Within HISS, TaMoSiC3 in P3m1, trigonal is found to have a density of states within about 0.2 eV of the Fermi level of 0.293 states/eV per atom.
BaAuZnIn in R3m was studied in vdW-DF3-opt2, where its density of states within about 0.2 eV of the Fermi level equals 0.752 states/eV per atom and its mean Fermi velocity equals 3.940 10⁵ m/s.
CdAs2 in P-3m1 was studied in DFT (PBEsol), where its density of states within about 0.2 eV of the Fermi level equals 0.356 states/eV per atom and its mean Fermi velocity equals 8.359 10⁵ m/s.
La3Ga2 in I4/mmm, tetragonal was studied in HSE06 hybrid DFT, where its density of states within about 0.2 eV of the Fermi level equals 0.950 states/eV per atom.
Within DFT-LDA, SrCuNiZn2 in Cmcm, orthorhombic is found to have a density of states within about 0.2 eV of the Fermi level of 0.488 states/eV per atom.
Lu3Zr in Pm-3m, cubic (on the lattice of Sc3Zr) was studied in HSE06 hybrid DFT, where its density of states within about 0.2 eV of the Fermi level equals 1.003 states/eV per atom and its mean Fermi velocity equals 2.998 10⁵ m/s.
Within vdW-DF3-opt1, GaAl3N3As in R3m, rhombohedral is found to have a density of states within about 0.2 eV of the Fermi level of 0.167 states/eV per atom.
Within DFT-LDA, BaRh3Al2 in P6/mmm, hexagonal is found to have a density of states within about 0.2 eV of the Fermi level of 0.382 states/eV per atom.